[r²SCAN] MgLa3Pt2AuIn2 (Amm2, #38), Hg_In, 1-in-8 replacement: lattice constant a = 4.152 Å, lattice constant b = 13.55 Å, lattice constant c = 7.774 Å, mean distance from the doped site to its 12 nearest neighbours = 3.282 Å, change in volume per atom = -0.049 %
[r²SCAN] paramontroseite vanadium dioxide (Pnma, #62), Mn_V, 12.5% Mn substitution: lattice constant a = 9.234 Å, lattice constant b = 2.850 Å, lattice constant c = 4.801 Å, mean distance from the doped site to its 6 nearest neighbours = 1.935 Å, change in volume per atom = -0.175 %
[r²SCAN] intermetallic Rh8LiSn15 (Imm2, #44): lattice constant a = 9.157 Å, lattice constant b = 11.35 Å, lattice constant c = 9.028 Å
[r²SCAN] Cu3AsS4 (P-43m, #215), Pd_As, 1-in-4 replacement: lattice constant a = 5.254 Å, mean distance from the doped site to its 4 nearest neighbours = 2.333 Å, change in volume per atom = -0.310 %
[r²SCAN] intermetallic Pt2CuAl (P4/mmm, #123), Zn_Al, 1-in-8 replacement: lattice constant a = 3.967 Å, lattice constant c = 3.496 Å, mean distance from the doped site to its 12 nearest neighbours = 2.709 Å, change in volume per atom = 0.024 %
[r²SCAN] La2Pt3InGa4 (C222), Cd substituting for Ga (site 1 of 3), 1 in 12: lattice constant a = 6.170 Å, lattice constant b = 6.164 Å, lattice constant c = 10.80 Å, mean distance from the doped site to its 4 nearest neighbours = 2.700 Å, change in volume per atom = 1.133 %
[r²SCAN] intermetallic La2PtPd5 (Pbam, #55): lattice constant a = 5.943 Å, lattice constant b = 11.89 Å, lattice constant c = 4.206 Å
[HSE] lithium titanium nitride (Li2TiN2) (P-3m1, #164): lattice constant a = 3.049 Å, lattice constant c = 5.363 Å, density = 3.451 g/cm³, mean distance to the nearest neighbour = 1.985 Å, shortest distance between two atoms = 1.958 Å
[HSE] Mg2Zn3Se5 (I-4m2): lattice constant a = 4.095 Å, lattice constant c = 29.12 Å, density = 4.349 g/cm³, mean distance to the nearest neighbour = 2.497 Å, shortest distance between two atoms = 2.480 Å
[r²SCAN] calcium vanadium oxide (CaV2O5) (P21/m, #11), Sc_Ca, 1-in-4 replacement: lattice constant a = 4.853 Å, lattice constant b = 3.522 Å, lattice constant c = 11.35 Å, mean distance from the doped site to its 8 nearest neighbours = 2.288 Å, change in volume per atom = -2.553 %
[r2SCAN+D3(BJ)] hafnium zirconium titanium selenide (Hf2ZrTiSe8) (P1, #1), Cl_Se (site 4 of 8), 1-in-16 replacement: lattice constant a = 3.693 Å, lattice constant b = 6.399 Å, lattice constant c = 12.86 Å, mean distance from the doped site to its 3 nearest neighbours = 2.661 Å, change in volume per atom = -0.885 %
[r²SCAN] tantalum germanide (Ta3Ge2) (P4/mbm, #127): lattice constant a = 6.821 Å, lattice constant c = 3.540 Å, density = 13.87 g/cm³, mean distance to the nearest neighbour = 2.615 Å, shortest distance between two atoms = 2.593 Å